reaction Ni(CH2CHCH2)Cp(g) + 2 SiH3N(CH3)2(g) → NiSi2(s) + CpH(g) + CH3CHCH2(g) + 2 HN(CH3)2(g) + H2(g)
functional: r2SCAN+rVV10//rev-vdW-DF2
remark: this method missed its lab check, putting depositions too far uphill
electronic energy of reaction: -1.89 eV
Gibbs reaction energy at 200 °C, all gases at 1 bar each: -2.88 eV
Gibbs reaction energy at 300 °C, all gases at 1 bar each: -3.13 eV
Gibbs reaction energy at 400 °C, all gases at 1 bar each: -3.37 eV

2H-MoSe2 (space group P63/mmc, no. 194), oxygen-for-selenium substitution (OSe), with the pure elements as reservoirs
functional: r2SCAN+rVV10 with HSE06 band edges
remark: not checked against measurements
formation energy with the Fermi level at midgap: -1.39 eV
most stable charge state with the Fermi level at midgap: 0.00 e

the aqueous cleavage of the Si-O bond of Si(CH3)2-O in the ring Si(CH3)2O(SiH2O)2 (a cluster model of a low-k organosilicate) by OH⁻, 3 further explicit waters, etchant at 1 mol/L, associative path
functional: ωB97M-V/SMD//B3LYP-D4
remark: this method missed its lab check
complexation free energy at 25 °C (reactant complex minus separated reactants): 35.2 kJ mol⁻¹
Gibbs energy of activation Δ‡G for TS1 measured from the isolated reactants (formation of the Si-O bond, 25 °C): 58.6 kJ mol⁻¹
ΔGIM relative to the sum of the isolated reactants (adduct intermediate, T = 25 °C): 41.3 kJ mol⁻¹
ΔG of TS2 vs. separated reactants (Si–O cleavage, 25 °C): 43.0 kJ mol⁻¹
ΔG of the product complex vs. separated reactants (25 °C): -19.7 kJ mol⁻¹

amorphous In-Ga-Zn oxide (In:Ga:Zn = 1:2:1), Ga atom (bonded to 5 O and 1 H; to 5 O without the defect; 1.86 Å from the defect) at interstitial H (charge -1; as H on metal; nearest metals Zn at 1.7 Å, Ga at 1.9 Å, Ga at 2.5 Å, Ga at 2.8 Å and Zn at 3.1 Å)
functional: LAK on r2SCAN geometries
remark: such values missed their lab check; a learned potential made the glass; usually not the lowest form at this charge; includes a lasting rearrangement of the glass
quadrupole interaction constant C_Q of the ⁷¹Ga nucleus: -17.1 MHz

MgCu2 (space group Fd-3m, no. 227), (001) top surface, current in that plane and perpendicular to [110], single crystal with fully diffuse surfaces
functional: r2SCAN + a Boltzmann size-effect model
remark: not checked against measurements; its bulk resistivity comes from a calculation that missed its lab check
resistivity at 295 K for a film thickness of 5 nm: 9.94 μΩ cm
resistivity at 295 K for a film thickness of 10 nm: 7.66 μΩ cm
resistivity at 295 K for a film thickness of 20 nm: 6.25 μΩ cm

amorphous SiO2 surface with OH at an areal density of 4.1 nm⁻², C atom (in a molecule with no bond to the surface; bonded to 3 H and N; one of 4 alike) of intact adsorbed SiMe2(NMe2)2, coverage 0.69 per nm²
functional: HSE06 ΔSCF on r2SCAN+rVV10 geometries
remark: its lab check passed, but had no case like this; one small patch, and a learned potential made the glass; the surface is metastable, as it has a lower form
binding energy Eb of the carbon 1s level with respect to the vacuum level of the surface without adsorbates (calibrated to one measured line): 291.44 eV

interstitial O in amorphous InGaZnO4 (cooled at 270 K/ps), at a site where it rests at charge 0 as a peroxide ion, with O bonded to In at 2.17 Å, In at 2.23 Å, In at 2.24 Å, and O bonded to Ga at 1.90 Å, In at 2.25 Å, Fermi level at the conduction band minimum, against ½O2
functional: HSE
remark: a learned potential made the glass; not checked against measurements, and a related check on crystals missed; a single hole may be bound too weakly; one site in one model; a lower form of another sort isn't counted
E^f (q = -1): 0.34 eV

gas-phase reaction SnF4(NH2Me) → SnF4 + MeNH2
functional: PBE0-D3(BJ)
interatomic distance from tin to the nitrogen atom of the leaving ligand in the reactant: 2.246 Å
total Wiberg-Mayer bond order to the dissociating ligand: 0.40
relaxed force constant of the dissociating bond: 117 N/m
sum of Bader atomic charges over the leaving ligand in the reactant: 0.20 e
electronic bond dissociation energy without fragment relaxation: 182 kJ mol⁻¹

Si(100) (2×1) reconstructed surface with every dimer atom capped by one H, reaction Si-H* + HfCl4 → Si-Cl* + HfHCl3, 1.18 nm² cell
functional: r2SCAN+rVV10
remark: not checked against measurements
reaction energy to the adsorbed products, relative to the separated reactants: 0.51 eV
ΔEr for non-interacting reactants going to non-interacting products: 1.20 eV
energy required to desorb the gaseous product: 0.69 eV

clean Mo(110), reaction Hf(NMe2)4 → Hf(NMe2)3* + NMe2* (Hf(NMe2)4 = tetrakis(dimethylamido)hafnium) at a full inhibitor layer of (dimethylamino)trimethylsilane (bound by SiMe3(NMe2) → SiC5H14N* + ½ H2; 2.0 per nm²), 1.54 nm² cell
functional: r2SCAN+rVV10
remark: the inhibitors move aside, over an unknown barrier
transition-state Hf–N distance (reacting atoms): 2.97 Å
transition-state N–Mo distance (reacting atoms): 2.30 Å

wurtzite AlN with Zn on 4.17% of the cation sites and Ge on 4.17% of the cation sites, stress-free, one quasi-random Al44Zn2Ge2N48 cell, single domain
functional: HSE
remark: the same calculation in r2SCAN+rVV10 missed its lab check
d33: 5.0 pm/V
d31: -2.1 pm/V
d15: -2.7 pm/V
film piezoelectric modulus d33,f under substrate clamping, along c: 3.82 pm/V

reactant complex of the gas-phase ligand exchange Cu(hfac)(vtms) + AlH3 → CuH(vtms) + AlH2(hfac), singlet; hfac: hexafluoroacetylacetonate, vtms: vinyltrimethylsilane, SiC5H12
functional: ωB97X-D3(BJ)
length of the Cu–O bond that is cleaved in the reaction: 2.11 Å
Mayer bond order for the copper–oxygen bond that undergoes cleavage in the reaction: 0.45
length of the Al–H bond that is cleaved in the reaction: 1.67 Å
Mayer bond order for the aluminum–hydrogen bond that undergoes cleavage in the reaction: 0.61
separation of the copper and hydrogen atoms between which the reaction forms a bond: 1.65 Å
Mayer bond order of the Cu–H bond formed in the reaction: 0.39

NaPd3Si2 (space group Imm2, no. 44), r2SCAN structure, axes c < a < b
functional: PBEsol + Boltzmann transport with a constant mean free path
remark: not checked against measurements
transverse orbital magnetoresistance Δρ/ρ at Bλ = 100 T nm (averaged over three axes): 2.0 %
transverse orbital magnetoresistance Δρ/ρ at Bλ = 1000 T nm (averaged over three axes): 58 %
orbital Δρ/ρ (B ∥ I, three-axis average, Bℓ = 100 T nm): 0.86 %
orbital Δρ/ρ (B ∥ I, three-axis average, Bℓ = 1000 T nm): 14 %

a-HfO2 slab with 6.7 surface OH per nm², methoxo(methyl)bis(methylcyclopentadienyl)hafnium adsorbed on a full inhibitor layer of butanethiol (bound by BuSH + OH* → C4H9S* + H2O; 3.3 per nm²), 1.19 nm² cell, gas at 10 Pa
functional: transition-state theory on r2SCAN+rVV10
remark: not checked against measurements; one patch of a glass that a learned potential made; with estimated vibrations
log10(equilibrium coverage) of the molecularly adsorbed species at 250 °C, as a fraction of sites and with reactions neglected: -5.7

vacant O site near the boundary between non-crystalline HfO2 and non-crystalline InGaZnO4, 2.7 Å into the amorphous InGaZnO4 from interface 1, at a site bonded to 1 Ga + 1 In + 1 Zn, Fermi level at the VBM of amorphous InGaZnO4, against O2 molecules
functional: HSE
remark: one site in one model; not checked against measurements
defect formation energy E_f for q = +1: 0.54 eV
defect formation energy E_f for q = 0: 3.00 eV

a single O adatom on monolayer WSe2
functional: r2SCAN+rVV10
remark: not checked against measurements
Ead, free-atom reference (negative for exothermic adsorption): -3.160 eV

pristine bixbyite-type In2O3(111)
functional: HSE06 ΔSCF on r2SCAN+rVV10 geometries
O 1s core-electron binding energy (CEBE) in the slab interior at ~4 Å depth, referred to vacuum and anchored to one measured line: 534.90 eV

amorphous HfO2 capacitor with TiN(001) electrodes, O atom (bonded to 2 Hf at 1.91 to 2.03 Å with an angle of 126°; 4.3 Å into the amorphous HfO2 from the electrode's outer plane) in a stack
functional: r²SCAN
remark: one small model of the interface; the stack has a lower, rebuilt form
ground-state net Bader charge on the oxygen atom: -1.29 e
electron gain on the core-hole atom in bands within about 1 eV of the Fermi level: 0.00

(2×1)-reconstructed Si0.5Ge0.5(100) with each dimer atom capped by a single H, Si atom (in F2Si; bonded to 2 F, and to Si and Ge of the surface) of reacted SiF2 (inserted into a surface Ge-Si bond), coverage 0.82 per nm²
functional: PBEsol ΔSCF on r2SCAN+rVV10 geometries
remark: not checked against measurements; one random arrangement of the alloy; other products may be lower
ΔBE(Si 2p3/2) vs. gas-phase SiF2 (reference Si bonded to 2 F): -4.00 eV

gas-phase dissociation MoCp2H2 → MoCpH2 + Cp
functional: PBE0-D3(BJ)//ωB97X-D3(BJ)
remark: not checked against measurements
0 K bond dissociation energy: 4.88 eV

pair of neutral In and Xe atoms in vacuum, lowest electronic state found, head-on collision, by centre-of-mass energy
functional: scalar-relativistic Hartree-Fock
remark: not checked against measurements
internuclear separation at closest approach for E = 1000 eV: 0.742 Å
internuclear separation at closest approach for E = 3000 eV: 0.532 Å

gaseous FeH(CO)2, name: dicarbonylhydridoiron
functional: ωB97M-V//ωB97X-D3(BJ)
remark: a ground state's spin is unsure
contribution of iron 3d atomic orbitals to the molecular orbital that loses an electron on vertical ionization: 48 %
contribution of carbon 2p atomic orbitals to the molecular orbital that loses an electron on vertical ionization: 18 %
contribution of hydrogen 1s atomic orbitals to the molecular orbital that loses an electron on vertical ionization: 14 %
contribution of oxygen 2p atomic orbitals to the molecular orbital that loses an electron on vertical ionization: 11 %
contribution of iron 4s atomic orbitals to the molecular orbital that loses an electron on vertical ionization: 4 %
root-mean-square radius of the orbital emptied on vertical ionisation: 1.7 Å

splitting of chemisorbed SiH3I into adsorbed SiH3 and an iodine adatom on Si-terminated C54-type TiSi2(111)
functional: optB88-vdW//rev-vdW-DF2
remark: the same calculation in rev-vdW-DF2 missed its lab check; it probably has a faster way to split
saddle-point energy with respect to the gaseous reactant: -0.11 eV

bare Pt(111), surface Pt atom (bonded to 9 Pt, and to C of the adsorbate; 0.1 Å above the adsorbate-free surface's top heavy atom; one of 5 alike) beside the adsorbed product of the step Mo(CO)6 → Mo(CO)5* + CO*, coverage 0.94 per nm²
functional: r2SCAN+rVV10
remark: the program warned about the relaxation's electronic state; the product may have lower forms
minimum Pt–Pt bond length: 2.72 Å
longest Pt-Pt bond distance: 2.87 Å
length of the Pt-C bond to the adsorbed species: 2.09 Å

I-covered Cu(111) surface at θ = 0.25 ML
functional: r2SCAN+rVV10
remark: the added element's arrangement is assumed
work function φ: 4.79 eV

zircon (ZrSiO4), interstitial lithium (Li_i)
functional: r2SCAN with HSE06 band edges + a polaron self-interaction correction
remark: a lower state may be missing
ZPL position for hole capture by a center of charge 0: 5.29 eV
Franck–Condon shift for hole capture at charge 0: 0.83 eV
⟨ħω⟩ (h⁺ capture, initial q = 0): 93 meV
HR factor S, lower limit (h⁺ capture, charge state 0): 8.8
classical barrier ΔEb for non-radiative hole capture in the 0 charge state: 6.03 eV
free-to-bound emission linewidth at 300 K (hole capture in charge state 0): 0.67 eV

gas-phase reaction TaI5 + HF → TaFI4 + HI
functional: transition-state theory on ωB97M-V//PBE0-D3(BJ)
remark: not checked against measurements; the barrier from the reactants' complex may be much higher
decadic logarithm of the rate per molecule (s⁻¹) at T = 200 °C with 100 Pa of the co-reactant: 2.2
decadic logarithm of the rate per molecule (s⁻¹) at T = 300 °C with 100 Pa of the co-reactant: 2.4
decadic logarithm of the rate per molecule (s⁻¹) at T = 400 °C with 100 Pa of the co-reactant: 2.5

N_O in a-Ga2O3, at an O site originally bonded to Ga at 1.82 Å, Ga at 1.87 Å, Ga at 2.16 Å
functional: HISS
remark: a learned potential made the glass; not checked against measurements, and a related check on crystals missed; a single hole may be bound too weakly; one site in one model
donor ionization energy (+/0): 1.92 eV
charge-state transition level (0/-) under the CBM: 2.00 eV
charge-state transition level (+/0) referenced to the VBM: 2.56 eV
acceptor ionization energy (0/-): 2.48 eV

gas-phase reaction Hf(OtBu)4 + NH3 → Hf(NH2)(OtBu)3 + tBuOH
functional: transition-state theory on ωB97M-V//PBE0-D3(BJ)
remark: not checked against measurements; the saddle lies below the separated products; the barrier from the reactants' complex may be much higher
decadic logarithm of the rate per molecule (s⁻¹) at T = 200 °C with 100 Pa of the co-reactant: -4.0
decadic logarithm of the rate per molecule (s⁻¹) at T = 300 °C with 100 Pa of the co-reactant: -3.4
decadic logarithm of the rate per molecule (s⁻¹) at T = 400 °C with 100 Pa of the co-reactant: -2.9

gas-phase reaction Hf(CH3)2Cp2 → Hf(CH3)Cp2 + CH3
functional: optB88-vdW//PBE0-D3(BJ)
remark: not checked against measurements
reaction enthalpy at 298 K: 279.1 kJ mol⁻¹

anatase TiO2 with 1 Sc for Ti and 1 Ta for Ti in 16 formula units, lowest arrangement found, stress-free, space group Pmm2, the ideal anatase cell's axes a ≤ b, single domain at 0 K and fixed strain
functional: GGA-PBEsol
remark: the same calculation in r2SCAN+rVV10 missed its lab check
mean static dielectric constant ε0: 61.0
εs along a: 88.5
static permittivity εb: 68.2
total (ionic + electronic) dielectric constant in the c direction: 26.3

reaction Al(CH3)2(Cp)* → Al(CH3)(Cp)* + CH3* on Al/Rh-terminated RhAl(110)
functional: rev-vdW-DF2
remark: this method missed its lab check
activation barrier relative to the adsorbed reactant: 0.15 eV
saddle-point energy with respect to the gaseous reactant: -2.27 eV